Simulation summary

formula	space group	case	theory	result
tetragonal MgGeN2 (magnesium germanium nitride)	I-42d, tetragonal	temperature: 300	Boltzmann equation in the hybrid HSE06	average lattice thermal conductivity at 300 K from the Boltzmann transport equation (HSE06) 68.85 W m-1 K-1; LTC in the most thermally resistive direction at 300 K from the phonon Boltzmann equation at the HSE06 level 67.02 W m-1 K-1; κph anisotropy ratio (max/min, 300 K, HSE06-BTE) 1.08; HSE06-BTE average phonon linewidth normalized by frequency at 300 K 0.36 %; off-diagonal share of the lattice thermal conductivity at 300 K in an HSE06 BTE calculation 0.57 %
monoclinic ZnGaO(PO4)	P21/c, monoclinic	-	r2SCAN meta-GGA	V/N 12.5 Å3/atom
tetragonal Nb2VO6	P42/mnm, tetragonal	-	r2SCAN meta-GGA	V/N 11.4 Å3/atom
Ge2TeSe	R3m	-	HSE06 hybrid DFT	E_f -0.10 eV/atom
hexagonal K3Ta3O6(BO3)2	P-62m, hexagonal	-	r2SCAN meta-GGA	bulk modulus B0 166 GPa
triclinic TlNbI3Br2Cl	P1, triclinic	wavelength: 2090	crystal optics for second-harmonic generation (r2SCAN+rVV10's bands, shifted to HSE06's gap)	spatial walk-off in the optimum phase-matching direction for SHG of 2090 nm light 10.3 degrees; optical anisotropy Δn (2090 nm) 0.362; shortest phase-matched second-harmonic wavelength 873 nm
orthorhombic PdSeS	Pca21, orthorhombic	-	r2SCAN+rVV10	E_f -0.32 eV/atom
Ga4SnSb2Te	I-42m	-	strained cells' levels (r2SCAN, without spin-orbit coupling)	CBM deformation potential E_def 8.1 eV
Ca9Sn3Si4O16I8	P1	-	HSE06 hybrid DFT	calculated smallest direct band-gap energy Eg,dir 4.15 eV; calculated Eg (with SOC) 3.95 eV
Tl4TiSnO6	Pmn21	-	r2SCAN+U	total magnetic moment per atom 0.00 μB/atom
tetragonal NbSe4	P4/mcc, tetragonal	-	r2SCAN meta-GGA	current spin polarisation (positive for majority spin) 0.00 %; smallest principal value of the plasma frequency tensor 2.26 eV; plasma frequency maximized over polarization directions 3.80 eV; ρλ product 33.6 10⁻¹⁶ Ω m²; ρ × λ (best axis) 17.6 10⁻¹⁶ Ω m²; ρλ along the worst axis 61.5 10⁻¹⁶ Ω m²
tetragonal Mg4Hf11N16	I4/mmm, tetragonal	-	r2SCAN meta-GGA	elastic shear modulus 175 GPa; Young's modulus (Y) 422 GPa